Calculated properties

| compound | case | method | interatomic distance d_N–La from the defect N, averaged over 4 adjacent La atoms [Å] |
|---|---|---|---|
| hexagonal La₂O₃ | nitrogen substituting for oxygen, charge state -1, on a 4-coordinated O site, C_3v site symmetry | HSE06 at r²SCAN's lattice | 2.336 |